Computed values

tetragonal LuPd2 [I4/mmm] by r²SCAN -> formation energy -0.8 eV per atom
Sr3LuScO6 [C2] by r²SCAN -> formation energy -3.2 eV per atom